Within r2SCAN meta-GGA, Ag7Al [Pmmm] is found to have a Debye temperature from elastic constants of 227.9 K. Within SevenNet-0 (machine-learned potential), Co9B2Ge4 [I-42m] is found to have a GH of 52.54 GPa, an aggregate Young's modulus Y (VRH) of 144.2 GPa, a C11 of 285.7 GPa, a C12 of 174.5 GPa, a C13 of 134.9 GPa and a C33 of 244.4 GPa. Mn5Si3 [P63/mcm] (+1% biaxial strain in the (0001) plane) was studied in r2SCAN meta-GGA (remark: doubtful: the average over energy may be far from the value at the Fermi level itself, and can even change the other way), where its density of states within about 0.4 eV of the Fermi energy equals 0.945 states/eV per atom. Hg2GeSiAs4 [I-42m] (using the Hg2SnSiAs4 cell parameters) was studied in HSE06 hybrid DFT, where its density of states within about 0.2 eV of the Fermi energy equals 0.081 states/eV per atom.